crystal  symmetry  functional  remark  result
Hg$_3$Zn$_3$Se$_3$STe$_2$  Cm  r2SCAN  -  m$_h$* (harmonic average over directions) 0.131 m_e; Γ-point frequency of the computational cell's topmost phonon branch 283.8 1/cm; mixing energy relative to Hg$_3$Zn$_3$Se$_4$Te$_2$ and Hg$_3$Zn$_3$S$_4$Te$_2$ in the Cm structure -3.717 meV atom⁻¹
Mg$_2$In$_2$Se$_3$Te$_2$  P$\bar{3}$m1  rev-vdW-DF2  -  m$_h$* (harmonic average over directions) 0.260 m_e; Voigt–Reuss–Hill shear modulus 15.91 GPa; Young's modulus (Voigt–Reuss–Hill average) 40.76 GPa; elastic stiffness coefficient c$_{11}$ 63.21 GPa; elastic stiffness coefficient c$_{12}$ 25.36 GPa
KRb3SeTe  R3m  PBEsol  doubtful  m$_h$* (harmonic average over directions) 2.413 m_e
Ba$_2$IrH$_5$  I4mm  PBEsol  doubtful  m$_h$* (harmonic average over directions) 1.547 m_e
Rb$_4$SeTe  P4/mmm  mTASK  doubtful  m$_h$* (harmonic average over directions) 3.937 m_e
TaRuP  F$\bar{4}$3m  LDA  -  m$_h$* (harmonic average over directions) 0.628 m_e
Al3GaS2Te4  P1  r2SCAN  -  m$_h$* (harmonic average over directions) 0.568 m_e; Γ-point frequency of the computational cell's topmost phonon branch 471.9 1/cm; mixing energy relative to Ga$_2$STe$_2$ and Al$_2$STe$_2$ in the Imm2 structure 1.655 meV atom⁻¹
La3BiS3  C2/m  PBEsol  -  m$_h$* (harmonic average over directions) 0.377 m_e
MgCdO$_2$  R3m  PBEsol  doubtful  m$_h$* (harmonic average over directions) 0.570 m_e
LuSnSbO$_6$  P312  PBEsol  doubtful  m$_h$* (harmonic average over directions) 2.962 m_e
Cd5SSe3Te  Imm2  PBEsol  -  m$_h$* (harmonic average over directions) 0.146 m_e; Voigt–Reuss–Hill shear modulus 15.30 GPa; Young's modulus (Voigt–Reuss–Hill average) 41.74 GPa; ν$_H$ 0.364; longitudinal wave speed c$_L$ in a polycrystal 3.581 km/s
Mg$_3$PCl$_3$  Pm$\bar{3}$m  GLLB-SC  doubtful  m$_h$* (harmonic average over directions) 0.773 m_e
Fr$_2$CsH$_3$  I4/mmm  LDA  -  m$_h$* (harmonic average over directions) 0.546 m_e
SrPbS$_2$  P4/mmm  r2SCAN  -  m$_h$* (harmonic average over directions) 0.150 m_e
Ca$_2$AgAuO$_4$  C2/m  PBEsol  -  m$_h$* (harmonic average over directions) 0.766 m_e; Voigt–Reuss–Hill shear modulus 41.74 GPa; Young's modulus (Voigt–Reuss–Hill average) 110.4 GPa; ν$_H$ 0.322; longitudinal wave speed c$_L$ in a polycrystal 4.803 km/s
Cu$_3$Au$_3$As$_2$  Fmmm  r2SCAN+D3(BJ)  doubtful  m$_h$* (harmonic average over directions) 0.512 m_e
aluminum orthoniobate  P2$_1$/c  PBEsol  -  m$_h$* (harmonic average over directions) 3.232 m_e; Voigt–Reuss–Hill shear modulus 113.5 GPa; Young's modulus (Voigt–Reuss–Hill average) 289.8 GPa; ν$_H$ 0.277; longitudinal wave speed c$_L$ in a polycrystal 8.649 km/s
KCaI2Br  P1  r2SCAN+rVV10  doubtful  m$_h$* (harmonic average over directions) 1.378 m_e
BaBiSbO$_6$  P312  r2SCAN+D3(BJ)-ATM  doubtful  m$_h$* (harmonic average over directions) 5.141 m_e
calcium metatantalate  P$\bar{3}$1m  r2SCAN  -  m$_h$* (harmonic average over directions) 2.159 m_e; Voigt–Reuss–Hill shear modulus 55.86 GPa; Young's modulus (Voigt–Reuss–Hill average) 144.3 GPa; elastic stiffness coefficient c$_{11}$ 281.1 GPa; elastic stiffness coefficient c$_{12}$ 140.9 GPa
RbKPdCl$_4$  Pmmm  vdW-DF2  doubtful  m$_h$* (harmonic average over directions) 3.006 m_e
K$_2$SnBrI$_3$  Immm  r2SCAN  -  m$_h$* (harmonic average over directions) 0.129 m_e
Sn$_2$HfS$_3$Se$_3$  P3m1  r2SCAN+D3(BJ)  -  m$_h$* (harmonic average over directions) 0.347 m_e
YSc$_3$InN$_5$  Imm2  PBEsol  -  m$_h$* (harmonic average over directions) 0.455 m_e; Voigt–Reuss–Hill shear modulus 129.9 GPa; Young's modulus (Voigt–Reuss–Hill average) 318.6 GPa; ν$_H$ 0.226; longitudinal wave speed c$_L$ in a polycrystal 8.082 km/s